Calculated properties

Task: estimate the optB88-vdW//rev-vdW-DF2 result for the reaction Ir(MeCp)(chd)* + O* → Ir(cyclo[CH2CHCHCHCHCH])(MeCp)* + OH* on Ir(111) precovered with 5.0 O per nm² (1.61 nm² cell, chd: 1,3-cyclohexadiene) (remark: the same calculation in rev-vdW-DF2 missed its lab check on clean surfaces' barriers; the clean surface's cell may differ in width).
Answer: energy of the transition state less that on the clean surface, both relative to the gas -0.10 eV

Q: What does RPBE//rev-vdW-DF2 give for the reaction SiCl2I* → SiClI* + Cl* on Si-terminated ZrSi2(021) (axes c < a < b) (remark: not checked against measurements)?
A: The reaction energy (each species adsorbed separately) is -0.74 eV.

Task: estimate the optB88-vdW//rev-vdW-DF2 result for the decomposition of surface-bound ZnCl2 to surface-bound ZnCl and Cl on Rh(111) with 11.9 coadsorbed Zn atoms per nm² (1.01 nm² cell) (remark: the same calculation in rev-vdW-DF2 missed its lab check on clean surfaces' barriers; the surface itself rearranges; the clean surface's value is doubtful).
Answer: energy of the transition state less that on the clean surface, both relative to the gas -1.17 eV

Q: What does HSE06 hybrid DFT give for a defect of charge +2 consisting of holes self-trapped as a peroxide in an amorphous oxide of indium, gallium and zinc in the atomic ratio 1:4:1 (on atoms within a few Å of an O site at the top of the valence band, originally bonded to Ga at 1.82 Å, Ga at 1.91 Å, In at 2.10 Å, Fermi level at the conduction band minimum, against the perfect film) (remark: a learned potential made the glass; not checked against measurements, and a related check on crystals missed; one site in one model; includes a lasting rearrangement of the glass)?
A: The formation energy (charge +2) is 3.91 eV.

Q: What does RPBE//rev-vdW-DF2 give for the cleavage of surface-bound TiF into adsorbed Ti and F atoms on the Al-terminated (110) facet of γ-TiAl (remark: this method puts whole depositions too far uphill; may include the slab's own magnetism)?
A: The reaction energy (each species adsorbed separately) is 0.93 eV.

Task: estimate the PBEsol (partly with r2SCAN force constants) + T-matrix and Boltzmann transport result for an interstitial iron atom in β-silicon nitride (charge +1, 3 unpaired electrons, no free-carrier scattering, 1e20 defects/cm³, averaged over directions) (remark: the same calculation in r2SCAN missed its lab check on dopants that give free carriers; the defect's scattering is probably a little low; leaves out scattering by the defect's spin or reorientation; this method makes the pure crystal's conductivity far too high).
Answer: lattice thermal conductivity at 300 K (free paths limited by boundaries to 20 nm) 21.3 W/(m K), lattice thermal conductivity at 300 K (free paths limited by boundaries to 100 nm) 48.8 W/(m K) and lattice thermal conductivity at 300 K (free paths limited by boundaries to 1000 nm) 86.4 W/(m K)

Task: estimate the r2SCAN-D4//PBE0-D3(BJ) result for the gas-phase reaction Mo(CO)5(SMe2) → Mo(CO)4(SMe2) + CO (remark: this method missed its lab check).
Answer: bond dissociation enthalpy at 298 K 161.5 kJ/mol

Task: estimate the DFT-LDA result for zirconium-alloyed rutile TiO2 containing 1 Zr in place of Ti per 8 formula units ((101) film clamped to the lattice of RuO2, space group P1, the ideal rutile cell's axes) (remark: not checked against measurements; functionals disagree on whether it's polar; for one orientation of the dopants; undoped rutile TiO2 comes out much too soft; includes local shifts around the defects).
Answer: mean polar displacement of Ti along a 0.002 Å, mean polar displacement of Ti along b 0.006 Å and mean polar displacement of Ti along c 0.001 Å

Task: estimate the HSE06-D3(BJ)//r2SCAN+rVV10 result for the etch step (*O)2SiF2 + CHF3(g) → (*O)SiF3 + *OCHF2 (CHF3 breaking the Si-O back bond) on SiO2 (amorphous, F coverage 4.1 nm⁻²) (at the Si that starts bonded to F at 1.56, F at 1.58, O at 1.60 and O at 1.61 Å, whose 1.61 Å bond breaks, 1.45 nm² cell) (remark: r2SCAN+rVV10 missed its lab check on barriers; one patch of a glass that a learned potential made; one site of one small amorphous model; the surface is metastable, as it has a lower form).
Answer: activation barrier (from the adsorbed state) 2.78 eV, transition-state energy (relative to the separated reactants) 2.50 eV, reverse barrier 2.55 eV and overall barrier (largest rise from any state to a later one) 2.78 eV

Q: What does CCSD(T)//ωB97X-D3(BJ) give for the gas-phase EI fragmentation pathway WF2Cl3 + e⁻ → WFCl3 + F⁺ + 2e⁻ (remark: not checked against measurements)?
A: The thermochemical threshold energy at 0 K is 21.89 eV.

Task: estimate the a collision-limit estimate on r2SCAN-D4//PBE0-D3(BJ) result for the gas-phase reaction SeMe → Se + Me (remark: not checked against measurements).
Answer: log10 of an upper bound on the high-pressure rate constant in s⁻¹ (200 °C) -12.1, log10 of an upper bound on the high-pressure rate constant in s⁻¹ (300 °C) -7.1 and log10 of an upper bound on the high-pressure rate constant in s⁻¹ (400 °C) -3.7

Task: estimate the transition-state theory on ωB97M-V//PBE0-D3(BJ) result for the gas-phase reaction W(OiPr)6 → W(OH)(OiPr)5 + propene (remark: not checked against measurements).
Answer: log10 of the high-pressure rate constant in s⁻¹ (200 °C) -11.4, log10 of the high-pressure rate constant in s⁻¹ (300 °C) -6.9 and log10 of the high-pressure rate constant in s⁻¹ (400 °C) -3.7

Task: estimate the ωB97M-V/SMD//B3LYP-D4 result for the sixth intermediate in the aqueous cleavage of the Si-N bond of Si(NHSiH3)2(OH)-NHSiH3 (a cluster model of silicon nitride) by HF with H3PO4 (3 further explicit waters, etchant at 1 mol/L, its parts already together, associative path; at this point: adduct).
Answer: Si-N Wiberg bond order (bond to the leaving group) 0.44, intrinsic atomic orbital charge on the central Si 1.81 e, intrinsic atomic orbital charge on the leaving N -0.93 e and Si-F Wiberg bond order (new bond) 0.48

Q: What does B2GP-PLYP-D3(BJ)//ωB97X-D3(BJ) give for the dissociative attachment process e + MnOBr2 → O⁻ + MnBr2 in the gas phase (remark: not checked against measurements; spin-contaminated)?
A: The thermochemical threshold energy at 0 K is 0.24 eV.

Task: estimate the r2SCAN+rVV10 result for the band of the symmetric C-H stretch of CH3 bonded to N (6 modes per cell) at the reacting site after the step Si-H* + Hf(NMe2)4 → Si-Hf(NMe2)3* + HNMe2 on (2×1)-reconstructed Si0.5Ge0.5(100) surface with each dimer atom capped by a single H (1.2 nm² cell) (remark: one random arrangement of the alloy; the product may have lower forms).
Answer: harmonic wavenumber (intensity-weighted mean) 2937 cm-1, anharmonic wavenumber (Morse estimate) 2806 cm-1 and harmonic wavenumber with D in place of H 2108 cm-1

Task: estimate the r2SCAN meta-GGA result for nitrogen incorporated in place of oxygen in a low-density amorphous InGaZnO4 network (mass density 5.24 g/cm³) (at an O site originally bonded to Ga at 1.84 Å, Ga at 1.84 Å, Zn at 2.04 Å) (remark: a learned potential made the glass; not checked against measurements, and a related check on crystals missed; a single hole may be bound too weakly; one site in one model).
Answer: transition level below conduction band (+1/0) 0.90 eV, transition level below conduction band (0/-1) 0.20 eV, transition level above valence band (+1/0) 0.45 eV and transition level above valence band (0/-1) 1.15 eV

Q: What does PBEsol on r2SCAN+rVV10 geometries give for a NaCl-type MgO–CaO superlattice with (110) orientation (2 and 2 cation planes in turn, stress-free, space group Pmmn, pseudocubic axes a ≤ b) (remark: this method missed its lab check)?
A: The optical permittivity along a is 3.62, the optical permittivity along b is 3.62 and the optical permittivity along c is 3.69.

Q: What does HSE06-D3(BJ)//r2SCAN+rVV10 with a CCSD(T) cluster correction give for the etch step (*Si)(*SiF)2SiF + H(g) → (*SiF)2SiHF + *Si• (H• breaking the Si-Si back bond) on Si(110) surface with each topmost Si atom bonded to one F atom (1.25 nm² cell) (remark: not checked against measurements)?
A: The reaction energy (from the separated reactants to the product) is -0.90 eV.

Q: What does harmonic transition-state theory on RPBE//rev-vdW-DF2 give for CH3N(CH2)CH3* + O* → CH3N(CH)CH3* + OH* on W(110)?
A: The log10 of the forward rate constant in s⁻¹ (200 °C, per site at unit coverages) is -0.8, the log10 of the forward rate constant in s⁻¹ (300 °C, per site at unit coverages) is 1.6, the log10 of the forward rate constant in s⁻¹ (400 °C, per site at unit coverages) is 3.3 and the log10 of the backward rate constant in s⁻¹ (300 °C, per site at unit coverages) is 8.6.

Q: What does r2SCAN on r2SCAN+rVV10 geometries give for a vacuum-separated Hf0.5Zr0.5O2 (001) slab containing 6 cation planes and constructed from the non-centrosymmetric orthorhombic structure (space group Pca2_1) (polar axis c, Hf and Zr in alternate planes, at -1.5% biaxial strain, bare, faces named by its polarization as cut) (remark: not checked against measurements; the film left that phase as it relaxed, and what it became depends on the search)?
A: The excess energy per surface area (mean of both faces, relative to the equally strained crystal) is 1.416 J/m², the energy relative to the bulk monoclinic (P21/c) phase without strain is 463.7 meV per cation and the vacuum level at the polarization's positive face minus that at its negative face is 0.00 eV.

Q: What does r2SCAN+rVV10 give for a surface Mo atom (bonded to 10 Mo, and to P of the adsorbate; 0.1 Å above the adsorbate-free surface's top heavy atom) beside reacted PH3 (split into P (on Mo) and 3 × H (on Mo)) on uncovered (110) face of molybdenum (coverage 0.89 per nm²) (remark: other products may be lower)?
A: The shortest bond length Mo-Mo is 2.71 Å, the longest bond length Mo-Mo is 3.18 Å and the bond length Mo-P (to the adsorbate) is 2.74 Å.

Q: What does HSE06 hybrid DFT give for an indium substitutional on zinc in wurtzite zinc(II) oxide (charge +1)?
A: The on-site force constant of In (softest direction) is 17.6 eV/Å², the on-site force constant of In (intermediate direction) is 20.3 eV/Å² and the on-site force constant of In (stiffest direction) is 20.3 eV/Å².

Task: estimate the r2SCAN+rVV10 result for S/Ni(111) with 19.2 S atoms nm⁻² adsorbed on the originally clean surface (0.62 nm² cell) (remark: a rebuilt layer, which a real surface needn't reach; its electronic state is in doubt).
Answer: mean Bader charge before the modification (lifted surface Ni bonded to 3 S of the added atoms) -0.04 e, mean Bader charge after the modification (lifted surface Ni bonded to 3 S of the added atoms) 0.48 e, mean length of the intact back bonds to Ni before the modification (lifted surface Ni bonded to 3 S of the added atoms) 2.450 Å and mean length of the intact back bonds to Ni after the modification (lifted surface Ni bonded to 3 S of the added atoms) 2.642 Å

Q: What does RPBE//rev-vdW-DF2 give for the reaction Al(Me-amd)(C2H5)2* → Al(Me-amd)(C2H5)* + C2H5* on Al-terminated RuAl(100) (Me-amd: N,N'-dimethylacetamidinate)?
A: The activation barrier from the adsorbed reactant is 0.74 eV and the energy of the transition state relative to the gas-phase reactant is 0.80 eV.